Simulation summary

Task: estimate the PBEsol+DMFT result for ordered Ti1.5Zr1.5Au in R32 (remark: doubtful: differences from other cells or methods may come from unequal k-meshes, smearings or other settings).
Answer: mass enhancement of the quasiparticles 1.137

Q: What does PBEsol+DMFT give for ordered Hf1.5Ti0.5CGe in P3m1 (remark: doubtful: differences from other cells or methods may come from unequal k-meshes, smearings or other settings)?
A: The mass enhancement of the quasiparticles is 1.034.

Q: What does PBEsol+DMFT give for CTiZr in R-3m (remark: doubtful: differences from other cells or methods may come from unequal k-meshes, smearings or other settings)?
A: The mass enhancement of the quasiparticles is 1.078.

Q: What does PBEsol+DMFT give for Si6Ta2Ti in C222 (remark: doubtful: differences from other cells or methods may come from unequal k-meshes, smearings or other settings)?
A: The mass enhancement of the quasiparticles is 1.035.

Q: What does PBEsol+DMFT give for GeTiZr in Ima2 (remark: doubtful: differences from other cells or methods may come from unequal k-meshes, smearings or other settings)?
A: The mass enhancement of the quasiparticles is 1.112.

Task: estimate the PBEsol+DMFT result for LaNiO2 in P4/mmm (remark: doubtful: the differences between the cells may be largely numerical noise or rounding).
Answer: mass enhancement of the quasiparticles 9.398